Formula  Case  Method  Remark  Permeation barrier (highest point on the lowest-barrier path through the glass, relative to the free gas) [eV]  Activation energy for diffusion, from the most stable site to the top of the easiest path through the glass [eV]
amorphous-phase SiO2  one NH3 molecule, at one cell's bottleneck, in a ring of 11 Si and 11 O atoms, centred 2.2 Å from the nearest atom of the undisturbed glass, closest contact H to O 2.10 Å  rev-vdW-DF2 on r2SCAN+rVV10 geometries  not checked against measurements; a learned potential made the glass; a lower path may be missing  0.62  1.36